First-principles data

Within DFT-r2SCAN, AlNbO3 [C2/m] is found to have a modulus of rigidity (G) of 94 GPa and a Young's modulus of 245 GPa.
TiCoB [Cmcm] was studied in DFT-PBEsol, where its modulus of rigidity (G) equals 141.4 GPa and its Young's modulus equals 349 GPa.
Within DFT-r2SCAN, BaAlGe [P63/mmc] is found to have a modulus of rigidity (G) of 38 GPa and a Young's modulus of 91 GPa.
scheelite-type RbTcO4 [I41/a] was studied in DFT-r2SCAN, where its modulus of rigidity (G) equals 10 GPa and its Young's modulus equals 26 GPa.
Within DFT-r2SCAN, Co2Al5 [P63/mmc] is found to have a modulus of rigidity (G) of 95 GPa and a Young's modulus of 231 GPa.
Within DFT-r2SCAN, SrWSiN4 [P1] is found to have a modulus of rigidity (G) of 51 GPa and a Young's modulus of 128 GPa.
Within r²SCAN+U, AgCuF4 [P-1] is found to have a modulus of rigidity (G) of 18.4 GPa and a Young's modulus of 50.1 GPa.
Within r²SCAN+U, SrCrO2 [P4/mmm] is found to have a modulus of rigidity (G) of 83 GPa and a Young's modulus of 202 GPa.
Within DFT-r2SCAN, La2AcPo3 [Immm] is found to have a modulus of rigidity (G) of 17 GPa and a Young's modulus of 47 GPa.
RuSi2Se2 [P21/c] was studied in r²SCAN+rVV10, where its modulus of rigidity (G) equals 84 GPa and its Young's modulus equals 205 GPa.
Within DFT-r2SCAN, IrSi3As3 [Cm] is found to have a modulus of rigidity (G) of 84 GPa and a Young's modulus of 204 GPa.
MnGa2O4 [Fd-3m] was studied in r²SCAN+U, where its modulus of rigidity (G) equals 70 GPa and its Young's modulus equals 185 GPa.
Within DFT-r2SCAN, GdLuO3 [Ibca] is found to have a modulus of rigidity (G) of 66 GPa and a Young's modulus of 172 GPa.
TbFeO3 [R3c] was studied in r²SCAN+U, where its modulus of rigidity (G) equals 73 GPa and its Young's modulus equals 190 GPa.
chalcopyrite AgAlS2 was studied in DFT-r2SCAN, where its modulus of rigidity (G) equals 21 GPa and its Young's modulus equals 56 GPa.
Within DFT-r2SCAN, Ge4SiO4TeSe5 [C2] is found to have a modulus of rigidity (G) of 10 GPa and a Young's modulus of 24 GPa.